1. wurtzite AlN (P6$_3$mc), complex of Ca at the Al position and Ti at the Al position, q = -1, S = 1/2, approximate Cs symmetry: HSE06 total aluminum spin population 0.05 electrons, total calcium spin population 0.00 electrons, total nitrogen spin population 0.07 electrons, total titanium spin population 0.87 electrons